First-principles data

When an O atom (neighbours Ga at 1.79 Å (which has 3 O), Ga at 1.88 Å (5 O), In at 2.26 Å (6 O); 3.21 Å from the defect) at an O vacancy (charge +1; the missing O was bonded to 2 Ga and 2 Zn; nearest metals Ga at 1.8 Å, Zn at 2.0 Å, Zn at 2.3 Å, Ga at 2.4 Å and Ga at 3.6 Å) in a-InGaZnO4 model prepared by cooling at 3 K/ps is calculated with HSE06 on r2SCAN geometries (remark: not checked against measurements; a learned potential made the glass; this form is never the stable one in HSE06), the ¹⁷O isotropic hyperfine coupling constant is -49.5 MHz, the ¹⁷O hyperfine coupling Axx (smallest-magnitude principal value) is -39.4 MHz, the principal ¹⁷O hyperfine coupling constant of intermediate magnitude is -40.0 MHz and the ¹⁷O hyperfine tensor eigenvalue of greatest magnitude is -69.0 MHz.